{"compound": "hydroxylated monoclinic (-111) HfO₂ with surface densities of 2.3 × 10¹⁴ cm⁻² terminal OH, 2.3 × 10¹⁴ cm⁻² bridging OH and 2.3 × 10¹⁴ cm⁻² H₂O", "system": "F atom (bonded to Mo, and to Hf of the surface; accepting an H bond from O; F-Mo 2.12 Å, F-surface Hf 2.16 Å; one of 2 alike) of intact adsorbed MoF6, areal coverage of 0.76 per square nanometer", "method": "PBEsol ΔSCF on r²SCAN+rVV10 geometries", "remark": "not checked against measurements; a bond of the surface opens", "F 1s binding energy shift relative to F bonded to Mo in gas-phase MoF₆ [eV]": -3.55}